Computed values

MACE-MPA-0 (machine-learned potential) run on Al1 Mn3 V2 (P4/mmm, no. 123) finished: bulk elastic modulus = 204 GPa